tetragonal BaZn2GeSn (No. 107); SevenNet-0 (machine-learned potential); volume: 24.7 Å³/atom
TaP (I41md), -0.8% biaxial strain in the (001) plane; vdW-DF2; volume: 16.8 Å³/atom
monoclinic CsVTe2 (cesium vanadium telluride) (No. 15); r2SCAN+rVV10; volume: 39.2 Å³/atom
CdAl4As4Te (R3m); DFT (r2SCAN); volume: 24.9 Å³/atom